DFT results

HSE06 predicts that a defect pair of substitutional C on the N site and substitutional C on the Si site in β-silicon nitride (charge +2, spin 1/2, on the N site with 3 Si at a mean 1.73 Å, about Cs symmetry, nucleus: N with 1 C at 1.36 Å and 2 Si at 1.80 to 1.86 Å, 2.4 Å from the atom with the most spin, mean of 2 alike) has an atomic p spin population ρ<sub>p</sub> (PAW sphere) of 0.014 electrons.
HSE06 predicts that substitutional Ge on the Ti site in anatase titania (charge +1, spin 1/2, about Cs symmetry, nucleus: Ti with 6 O at 1.83 to 2.09 Å, 2.09 Å from the atom with the most spin) has an atomic p spin population ρ<sub>p</sub> (PAW sphere) of -0.003 electrons and a d-orbital spin population in the atom's PAW sphere of -0.021 electrons.
HSE06 predicts that substitutional Zn on the Si site in disilicon dinitride oxide (Si<sub>2</sub>N<sub>2</sub>O) [No. 36] (charge +1, spin 3/2, about C1 symmetry, nucleus: N with 2 Si at 1.74 to 1.75 Å and 1 Zn at 1.97 Å, with the most spin, mean of 2 alike) (remark: not fully relaxed) has an atomic p spin population ρ<sub>p</sub> (PAW sphere) of 0.533 electrons.
HSE06 gives a vacancy of O next to a vacancy of O in monoclinic HfO2 [P21/c] (charge +1, spin 1/2, on the O site with 4 Hf at a mean 2.20 Å and the O site with 3 Hf at a mean 2.08 Å, about C1 symmetry, nucleus: O with 3 Hf at 2.05 to 2.10 Å, 3.64 Å from the atom with the most spin) an atomic p spin population ρ<sub>p</sub> (PAW sphere) of 0.011 electrons.